When a parallel bilayer of GaSe-type AlSe on GaSe in AbbA BccB stacking (sites lettered from the bottom, anions in capitals, strained to a common lattice) is calculated with r2SCAN+rVV10 (remark: not checked against measurements), the valence band maximum relative to the vacuum above (at 0.18 of the way from Γ to K) is -5.763 eV, the share of the valence band maximum on layer 1 from the bottom is 59 %, the share of the valence band maximum on layer 2 from the bottom is 41 %, the conduction band minimum relative to the vacuum above (at M) is -3.847 eV, the share of the conduction band minimum on layer 1 from the bottom is 14 % and the share of the conduction band minimum on layer 2 from the bottom is 86 %.

We ran optB86b-vdW on an antiparallel bilayer of CdI2-type ZnCl2 on GaS in AbbA CbA stacking (sites lettered from the bottom, anions in capitals, strained to a common lattice) (remark: not checked against measurements) and found that its valence band maximum relative to the vacuum above is -6.326 eV and its conduction band minimum relative to the vacuum above is -3.836 eV.

When a bilayer of GaSe-type Ga2SeTe (Te-Ga-Ga-Se from the bottom) on ZrSe2 in AbC BccB stacking (sites lettered from the bottom, anions in capitals, strained to a common lattice) is calculated with rev-vdW-DF2 with spin-orbit coupling (remark: not checked against measurements; rough, as the gap is nearly or fully closed), the valence band maximum relative to the vacuum above (at Γ) is -4.993 eV, the share of the valence band maximum on layer 1 from the bottom is 2 %, the share of the valence band maximum on layer 2 from the bottom is 98 %, the conduction band minimum relative to the vacuum above (at M) is -5.297 eV, the share of the conduction band minimum on layer 1 from the bottom is 98 % and the share of the conduction band minimum on layer 2 from the bottom is 2 %.

We ran rev-vdW-DF2 on the van der Waals bilayer of monolayer GaSe-type AlTe on polar monolayer α-In2Se3-type In2S3 (1×1 on 1×1 cells, the polar layer strained to fit, the polar layer's dipole away from GaSe-type AlTe, which lies on its sixfold side) (remark: not checked against measurements; rough, as the gap is nearly or fully closed) and found that its valence band maximum relative to the vacuum above is -5.361 eV and its conduction band minimum relative to the vacuum above is -5.334 eV.

When a bilayer of GaSe-type Ga2SSe (S-Ga-Ga-Se from the bottom) on GaSe in AbbA BccB stacking (sites lettered from the bottom, anions in capitals, strained to a common lattice) is calculated with r2SCAN+rVV10 (remark: not checked against measurements), the valence band maximum relative to the vacuum above (at 0.14 of the way from Γ to K) is -5.680 eV, the share of the valence band maximum on layer 1 from the bottom is 61 %, the share of the valence band maximum on layer 2 from the bottom is 39 %, the conduction band minimum relative to the vacuum above (at Γ) is -3.652 eV, the share of the conduction band minimum on layer 1 from the bottom is 8 % and the share of the conduction band minimum on layer 2 from the bottom is 92 %.

We ran rev-vdW-DF2 on a bilayer of GaSe-type Ga2SSe (Se-Ga-Ga-S from the bottom) on GaS in AbbA CaaC stacking (sites lettered from the bottom, anions in capitals, strained to a common lattice) (remark: not checked against measurements) and found that its valence band maximum relative to the vacuum above is -6.177 eV and its conduction band minimum relative to the vacuum above is -4.440 eV.

We ran HSE06 on r2SCAN+rVV10 geometries on a CuInP2Se6 monolayer isostructural with monolayer CuInP2S6 (at -1% biaxial strain, relaxed from a polar start, dipole pointing up) (remark: not checked against measurements) and found that its valence band maximum relative to the vacuum above (at Γ) is -5.956 eV and its conduction band minimum relative to the vacuum above (at Γ) is -3.855 eV.

When an α-In2Se3-type monolayer of Al2O3 (relaxed from a polar start, fourfold metal below and sixfold above) is calculated with PBEsol with spin-orbit coupling (remark: not checked against measurements; another form is lower than the polar one), the valence band maximum relative to the vacuum above (at K) is -8.700 eV and the conduction band minimum relative to the vacuum above (at Γ) is -6.254 eV.

When bilayer of CdI2-type ZnBr2 on SnSe2 in parallel AbC AbC stacking (sites lettered from the bottom) (sites lettered from the bottom, anions in capitals, strained to a common lattice) is calculated with r2SCAN+rVV10 (remark: not checked against measurements), the valence band maximum relative to the vacuum above (at 0.24 of the way from Γ to M) is -6.151 eV, the share of the valence band maximum on layer 1 from the bottom is 100 %, the share of the valence band maximum on layer 2 from the bottom is 0.00 %, the conduction band minimum relative to the vacuum above (at M) is -5.075 eV, the share of the conduction band minimum on layer 1 from the bottom is 98 % and the share of the conduction band minimum on layer 2 from the bottom is 2 %.

We ran r2SCAN+rVV10 on an untwisted (0°) bilayer of MgBr2 atop GaSe with the bottom-to-top stacking sequence AbbA BcA (sites lettered from the bottom, anions in capitals, strained to a common lattice) (remark: not checked against measurements) and found that its valence band maximum relative to the vacuum above (at 0.21 of the way from Γ to K) is -5.898 eV, its share of the valence band maximum on layer 1 from the bottom is 97 %, its share of the valence band maximum on layer 2 from the bottom is 3 %, its conduction band minimum relative to the vacuum above (at Γ) is -3.538 eV, its share of the conduction band minimum on layer 1 from the bottom is 98 % and its share of the conduction band minimum on layer 2 from the bottom is 2 %.

When monolayer CdCl2 on monolayer HfSe2 in antiparallel AbC AcB stacking (sites lettered from the bottom, anions in capitals, strained to a common lattice) is calculated with rev-vdW-DF2 with spin-orbit coupling (remark: not checked against measurements), the valence band maximum relative to the vacuum above (at Γ) is -5.503 eV, the share of the valence band maximum on layer 1 from the bottom is 100 %, the share of the valence band maximum on layer 2 from the bottom is 0.00 %, the conduction band minimum relative to the vacuum above (at M) is -5.086 eV, the share of the conduction band minimum on layer 1 from the bottom is 100 % and the share of the conduction band minimum on layer 2 from the bottom is 0.00 %.

When a heterobilayer of parallel GaSe-type InS stacked on ZrSe2 in the AbC BccB configuration (sites lettered from the bottom, anions in capitals, strained to a common lattice) is calculated with optB86b-vdW (remark: not checked against measurements), the valence band maximum relative to the vacuum above is -5.876 eV and the conduction band minimum relative to the vacuum above is -5.317 eV.

We ran optB86b-vdW on a bilayer of α-In2Se3-type Al2Se3 (fourfold side down) on α-In2Se3-type Al2Se3 (fourfold side up) in AcBbA BaAcB stacking (sites lettered from the bottom, anions in capitals) (remark: not checked against measurements) and found that its valence band maximum relative to the vacuum above is -6.593 eV and its conduction band minimum relative to the vacuum above is -5.075 eV.

When a 6L WS2 stack with AbA BcB CaC BcB CaC AbA stacking (sites lettered from the bottom, anions in capitals) is calculated with rev-vdW-DF2 (remark: not checked against measurements), the valence band maximum relative to the vacuum above is -5.429 eV and the conduction band minimum relative to the vacuum above is -4.381 eV.

We ran rev-vdW-DF2 with spin-orbit coupling on a bilayer of HfSSe (Se-Hf-S from the bottom) on HfSSe (S-Hf-Se from the bottom) in AbC AcB stacking (sites lettered from the bottom, anions in capitals) (remark: not checked against measurements) and found that its valence band maximum relative to the vacuum above (at Γ) is -5.679 eV, its share of the valence band maximum on layer 1 from the bottom is 77 %, its share of the valence band maximum on layer 2 from the bottom is 23 %, its conduction band minimum relative to the vacuum above (at M) is -5.199 eV, its share of the conduction band minimum on layer 1 from the bottom is 2 % and its share of the conduction band minimum on layer 2 from the bottom is 98 %.

When AbBcBbA BcCaCcB-stacked bilayer MoSi2N4 with parallel layer orientation (at +2% biaxial strain, sites lettered from the bottom, anions in capitals) is calculated with rev-vdW-DF2 (remark: not checked against measurements), the valence band maximum relative to the vacuum above is -5.233 eV and the conduction band minimum relative to the vacuum above is -4.082 eV.